DFT results

HSE06 predicts that Cr on In's site in bixbyite In2O3 (Ia-3) (charge +1, spin 1, on the In site with 6 O at a mean 2.19 Å, about C2 symmetry, nucleus: In with 6 O at 2.13 to 2.26 Å, 3.33 Å from the atom with the most spin, mean of 2 alike) (remark: the sign means little, as η is near 1) has a ¹¹⁵In nuclear quadrupole coupling constant of 97.0 MHz and a quadrupolar asymmetry parameter ηQ of 0.97.
HSE06 gives H_i–F_i in InGaZnO4 (P2/m, No. 10) (Ga and Zn ordered in rows, charge +1, spin 1/2, about C1 symmetry, nucleus: In with 6 O at 2.15 to 2.26 Å, 3.16 Å from the atom with the most spin) (remark: a lower, rearranged state exists) a ¹¹⁵In nuclear quadrupole coupling constant of 206 MHz, a quadrupolar asymmetry parameter ηQ of 0.49, a N↑ − N↓ in the atom's Voronoi cell of -0.001 electrons, a s-projected spin magnetization within the atom's PAW sphere of -0.001 electrons and an atomic p spin population ρp (PAW sphere) of -0.001 electrons.